Simulation summary

Formula	Symmetry	Case	Method	Remark	Result
isolated slab of 6 cation layers cleaved from bulk rutile GeO₂ (P42/mnm) along the (110) plane	-	2×1 cell, bare, doped with 1 Si for Ge per 36 Å² cell, dopants in the outermost cation layer	r2SCAN on r2SCAN+rVV10 geometries	the same calculation in r2SCAN+rVV10 missed its lab check	segregation energy E_seg with respect to the middle of the film (negative values favor segregation) 0.124 eV per Si
α-cristobalite SiO2(101) with 4.9 single silanols per nm²	-	band of the O-H stretch of hydrogen-bonded OH bonded to Si (mixed with the O-H stretch of hydrogen-bonded OH bonded to Ge; the lower in wavenumber of 2 such; one mode per cell) at the reacting site before the step Ge-O-H* + HfCl4 → Ge-O-HfCl3* + HCl (earlier: GeCl4 binds at O-H and loses Cl as HCl, then H2O replaces the grafted group's Cl with OH, releasing HCl (three times)), 1.6 nm² cell	rev-vdW-DF2	-	mean bond length ⟨r⟩ of the stretching bonds 0.993 Å
GaN	-	F on the N site, charge 0, C1 symmetry	PBEsol at r2SCAN's lattice	-	average distance between the defect F atom and 2 neighboring Ga atoms 1.958 Å
Hf₀.₇₅Zr₀.₂₅O₂ with the monoclinic P21/c structure, Mg acceptors on 6.25% of the cation sublattice, O-site vacancies (3.12%) providing charge compensation	-	stress-free, one quasi-random Hf23Zr7Mg2O62 cell	DFT-PBEsol	not checked against measurements	one third of the trace of the optical dielectric tensor 4.88
4H-SiC	-	Ba on the C site, 4H polytype, hexagonal (h) C site, charge +2, 2 unpaired electrons, no free-carrier scattering, 1e20 defects/cm³	r2SCAN + T-matrix and Boltzmann transport	this method missed its lab check on dopants that give free carriers; the defect's scattering is probably a little low; leaves out scattering by the defect's spin or reorientation	mean phonon-defect scattering rate τ⁻¹ at a frequency of 2 THz 7.4 ns⁻¹; mean phonon-defect scattering rate τ⁻¹ at a frequency of 3 THz 780 ns⁻¹; mean phonon-defect scattering rate τ⁻¹ at a frequency of 4 THz 41 ns⁻¹; mean phonon-defect scattering rate τ⁻¹ at a frequency of 6 THz 43 ns⁻¹; mean phonon-defect scattering rate τ⁻¹ at a frequency of 8 THz 120 ns⁻¹; mean phonon-defect scattering rate τ⁻¹ at a frequency of 12 THz 180 ns⁻¹
gas-phase dissociation SePh2 → SePh + Ph	-	-	B2GP-PLYP-D3(BJ)//ωB97X-D3(BJ)	not checked against measurements	bond dissociation energy D_0 3.18 eV
hydroxyl-covered hexagonal La₂O₃(0001) bearing 10.0 OH groups per square nanometer	-	surface O atom (bonded to H and La, and to Al of the adsorbate; 0.2 Å above the adsorbate-free surface's top heavy atom) beside the adsorbed product of the step O-H* + O-AlMe2* → (O)2AlMe* + CH4 (earlier: AlMe3 monomer binds at O-H and loses Me as CH4), coverage 0.83 per nm²	r2SCAN+rVV10	one of several forms of this termination; the surface is metastable, as it has a lower form; the product may have lower forms	internuclear distance of the oxygen-hydrogen bond 0.96 Å; internuclear distance of the oxygen-lanthanum bond 2.53 Å; surface–adsorbate O–Al bond length 1.84 Å
a-InGaZnO (In:Ga:Zn = 3:2:1)	-	O atom (neighbours Ga at 1.90 Å (which has 4 O), Ga at 1.99 Å (4 O), In at 2.26 Å (6 O), In at 2.41 Å (6 O)), defect-free, quenched sample 3, 1 eV broadening, energy scale calibrated to ZnO's measured peak	LAK with a full core hole on r2SCAN geometries	such values missed their lab check; a learned potential made the glass	O K-edge absorption onset at a cross section of 0.25 Mb 532.40 eV; center of mass of the O K-edge XAS spectrum between 528 and 548 eV 538.02 eV; O K-edge XANES peak energy (peak 1 of 2) 534.2 eV; O K-edge absorption peak energy (2nd of 2 peaks) 536.6 eV
all-amorphous Al₂O₃-on-SiO₂ stack	-	interstitial O (charge -2; 0.4 Å into the amorphous SiO2 from the interface; nearest its centre are O at 0.0 Å, Si at 1.7 Å and Al at 1.9 Å) in a stack	PBEsol on HSE06 geometries	atoms' shifts narrowly missed their lab check; one small model of the interface; includes a wider rearrangement of the stack; atoms move off their sites; a lower structure may be missing	initial-state shift in the 2p binding energy of one silicon atom caused by the defect centered 1.7 Å away -0.73 eV; initial-state shift in the 2p binding energy of one aluminum atom caused by the defect centered 1.9 Å away -1.20 eV; initial-state shift in the 2p binding energy of one silicon atom caused by the defect centered 2.0 Å away -0.96 eV; initial-state shift in the 1s binding energy of one oxygen atom caused by the defect centered 2.3 Å away -1.57 eV; initial-state shift in the 1s binding energy of one oxygen atom caused by the defect centered 2.5 Å away -1.26 eV; initial-state shift in the 1s binding energy of one oxygen atom caused by the defect centered 2.6 Å away -0.88 eV
W	Im-3m, cubic	random distribution of S on the W sublattice, 12.0 per 100 lattice sites	DFT-PBEsol	not fully relaxed	mass per unit volume 17.9 g/cc; (V − V_perfect)/V_perfect at equal number of lattice sites (uncertainty ≥ 0.5 pp) -1.2 %
near-interface V_Si-H defect at SiO₂ on the polar faces of 4H-SiC	-	0.7 Å into the 4H-SiC from interface 1, the Si face, (0001), of 4H-SiC against SiO2	HISS	one site in one model; a metastable level in HSE06; the passivant doesn't stay bonded at the defect; the defect moves or rebonds away from this site; includes a wider rearrangement of the stack; its depth differs with its charge; a broken-symmetry spin state; the same calculation in HSE06 missed its lab check	E(+2/+1) − E_V in terms of the 4H-SiC valence band edge 1.28 eV
bare Ge(100) slab with p(2×2) dimer buckling	-	surface Ge atom (bonded to 3 Ge, and to Br of the adsorbate; 0.5 Å below the adsorbate-free surface's top heavy atom; one of 2 alike) beside reacted Br2 (split into 2 × Br (on Ge)), coverage 0.78 per nm²	r2SCAN+rVV10	other products may be lower	smallest bonded Ge–Ge distance 2.46 Å; maximum bond distance r_max(Ge–Ge) 2.53 Å; surface–adsorbate Ge–Br bond length 2.34 Å
Zn₂SnO₄ (P₄₁₂₂) with Mo/(Mo+Sn) = 6.25% (7.7×10²⁰ cm⁻³)	-	periodic array of neutral dopants, at the undoped r2SCAN lattice	DFT (r2SCAN)	not checked against measurements	average linear lattice strain if the cell were allowed to relax -0.042 %; stress-free strain along c 0.074 %; eigenstrain perpendicular to the c axis -0.100 %; dopant lattice expansion coefficient β = (Δa/a)/N -0.55 Å³; calculated change in E_g due only to the lattice strain from the dopants 0.002 eV
aqueous half-reaction [Co(C₅H₇O₂)(H₂O)₄]²⁺ + e⁻ ⇌ [Co(C₅H₇O₂)(H₂O)₄]⁺	-	ligand, in any protonation state: acetylacetonate	LC-ωPBE-D3(BJ)/SMD//B3LYP-D4 with no outer waters and a literature proton hydration energy	the same calculation in ωB97M-V/SMD missed its lab check; the method's mean absolute error on like measurements is 0.44 V	standard reduction potential vs. SHE 1.73 V
CH₂NH* → CH₂N* + H* on the Al-terminated Ni₂Al₃(10-11) surface	-	-	harmonic transition-state theory on r2SCAN+rVV10//rev-vdW-DF2	the same calculation in rev-vdW-DF2 missed its lab check on barriers; the surface itself rearranges	log10(k_f/s⁻¹) at 200 °C -3.0; log10(k_f/s⁻¹) at 300 °C -0.1; log10(k_f/s⁻¹) at 400 °C 1.9; log10 of the reverse rate constant in s⁻¹ at 300 °C, per site at unit coverages -2.9; log10 of the reactive uptake coefficient per gas-surface collision at T = 300 °C 0.0
hydroxylated α-Al₂O₃(0001) (15.3 bridging OH/nm²)	-	gain peak (mostly the bend of OH bonded to two Al and Ti; the lower in wavenumber of 2 such) in the infrared difference spectrum (after less before, reacting groups only, field normal to the surface, 20 cm-1 line width) of the step O-SiMe3* + TiCl4 → O-TiCl3* + SiMe3Cl (earlier: SiMe3(NMe2) binds at O-H and loses NMe2 as HNMe2), 1.4 nm² cell	r2SCAN+rVV10	not checked against measurements; the product may have lower forms	ΔI_IR gained per cell (equal-height single line) 49 km/mol
Si	-	substitutional Bi impurity complexed with a substitutional C impurity, charge 0, spin 1/2, about C3v symmetry, nucleus: Si with 4 Si at 2.33 to 2.36 Å, 6.46 Å from the atom with the most spin, mean of 3 alike	hybrid DFT (HSE06)	the isotropic part lacks core polarization	²⁹Si A-tensor principal component of least magnitude -2.55 MHz; intermediate-magnitude principal value of the ²⁹Si hyperfine tensor -3.58 MHz; largest-magnitude principal value of the ²⁹Si hyperfine tensor -5.51 MHz
the reaction SiH3CH3* → CH3* + SiH3* on Si-terminated Mo3Si(110) precovered with 7.4 CH3 per nm²	-	1.35 nm² cell	harmonic transition-state theory on RPBE//rev-vdW-DF2	the layer rearranges into a higher form than its reference, and a lower one may exist; the layer has a lower arrangement that the search missed; the reactant is unbound in this method, so this means little	log10(k_f/s⁻¹) at 200 °C 1.2; log10(k_f/s⁻¹) at 300 °C 3.2; log10(k_f/s⁻¹) at 400 °C 4.6
Ta(110) (clean surface)	-	C atom (in C14H17Ru; bonded to 3 C and Ru; one of 2 alike) of reacted Ru(EtCp)2 (split into C14H17Ru (on Ta) and H (on Ta)), coverage 0.81 per nm²	r2SCAN ΔSCF on r2SCAN+rVV10 geometries	its lab check passed, but had no case like this; other products may be lower	binding energy of the C 1s photoemission line (zero at the Fermi level, calibrated using one measured line) 284.57 eV
a-InGaZnO (In:Ga:Zn = 10:1:1)	-	O atom (bonded to 4 In; 3.04 Å from the defect) at an O vacancy holding one H (charge +1; as H on metal; the missing O was bonded to 2 In and 1 Ga; nearest metals Ga at 2.0 Å, In at 2.3 Å, In at 2.7 Å, Zn at 3.7 Å and Ga at 3.8 Å)	DFT (r2SCAN)	not checked against measurements; a learned potential made the glass; without the cell's charged background, about 0.2 eV higher per unit of positive charge; with the core hole its sign may differ	initial-state contribution to the O 1s binding energy shift from the average over O atoms in the defect-free film 0.44 eV; initial-state O 1s core-level binding energy shift relative to the same atom in the defect-free structure 0.10 eV
cubic Sc₂O₃	-	Zr on the Sc site complexed with interstitial H, in its lowest form at each charge	DFT (r2SCAN)	the pair may not be bound; not checked against measurements	lowest principal value of the force dipole tensor at defect charge q = -2, Fermi level at the top of the valence band (positive when it dilates the crystal) 9.5 eV; intermediate principal value of the elastic dipole tensor (positive = expansive) for charge state -2, Fermi level at the VBM 11.3 eV; largest principal value of the elastic dipole tensor in charge state -2 with the Fermi level at the VBM (positive for lattice expansion) 13.7 eV
Be-Ti co-doped wurtzite AlN with 4.17% Be and 4.17% Ti on the cation sites	-	stress-free, one quasi-random Al44Be2Ti2N48 cell, single domain	DFT (LDA)	the same calculation in r2SCAN+rVV10 missed its lab check	piezo coefficient d33 6.8 pm/V; piezo coefficient d31 -2.7 pm/V; piezo coefficient d15 -2.8 pm/V; d33,f piezo coefficient of a clamped thin film (c-axis direction) 4.95 pm/V
[CH3][N]1[SiH2]2[N]([CH3])[C]12[CH3] adsorbed on Ni/Si-terminated NiSi(010) (axes b < a < c)	-	-	RPBE//rev-vdW-DF2	the same calculation in rev-vdW-DF2 missed its lab check; a bond is so stretched that an adsorbate may be little more than its pieces; some starts fell apart, so it may be short-lived	formation energy w.r.t. CH₄(g) + NH₃(g) + SiH₄(g) + H₂(g) 4.89 eV
bare θ-TaN(0001), ending in Ta	-	surface Ta atom (bonded to H and 3 N, and to O of the adsorbate; level with the adsorbate-free surface's top heavy atom; one of 2 alike) beside reacted EtOH (split into C2H5O (on Ta) and H (on Ta)), coverage 1.12 per nm²	PBEsol ΔSCF on r2SCAN+rVV10 geometries	its lab check passed, but had no case like this; the surface is metastable, as it has a lower form; its calibration, in a metal, may not carry over; other products may be lower	binding energy of the Ta 4f7/2 photoemission line (zero at the Fermi level, calibrated using one measured line) 23.00 eV